We ran r2SCAN+U on triclinic GeV₂O₆ (No. 2) and found that its swelling on filling with Li is 4.0 %, its mean voltage on filling with Li is 2.98 V, its energy above rivals once filled with Li is 36 meV per atom and its mean binding energy of Li in the voids is 2.98 eV.